Calculated properties

| Compound | Space group | Case | Theory | Result |
|---|---|---|---|---|
| Li₂InAlSe₄ | I4̄, tetragonal | - | PET-MAD-S 1.6 (machine-learned potential) | elastic stiffness coefficient c44 26.26 GPa; Poisson's ratio (Voigt–Reuss–Hill average) 0.289; longitudinal acoustic velocity (polycrystalline average) 3.871 km s⁻¹; speed of sound (shear waves, polycrystal) 2.110 km s⁻¹; θ_D^el 240.4 K |
| NiPtGeSi | Pmn2₁, orthorhombic | - | LAK | near-Fermi-level density of states (DOS, window half-width ≈ 0.2 eV) 0.273 states/eV per atom |
| Ga₂AlAs₂Sb | I4̄m2, tetragonal | ε_biax = +0.5% in the (001) plane | DFT-PBE | atomic volume 26 Å^3/atom |
| K2CoGaF7 | Imma | - | PBE+U | total magnetic moment per atom 0.3 Bohr magnetons per atom |
| CuAl3 | R-3m | - | DFT-PBE | atomic volume 15 Å^3/atom |
| Ta₄Mo₂RuCo | R3̄m, rhombohedral | ε_biax = -1% in the (0001) plane | DFT-PBEsol | near-Fermi-level density of states (DOS, window half-width ≈ 0.2 eV) 0.486 states/eV per atom; spin polarization around the Fermi energy 43.74 %; largest on-site spin moment 1.010 μ_B; E(ε) − E(0) 4.026 meV per atom; average in-plane stress (tensile positive) -4.093 GPa |
| SnGeSi₂O₈ | Pm, monoclinic | +2% equibiaxial strain in (010), other strain components zero | SevenNet-0 (machine-learned potential) | E(ε) − E(0) 11.41 meV per atom; average in-plane stress (tensile positive) 8.983 GPa |
| NbMo₂ReS₈ | P6̄m2, hexagonal | ε_biax = -0.8% in the (0001) plane | PBE+D3(BJ) | ε_zz (z normal to the (0001) plane) 0.254 % |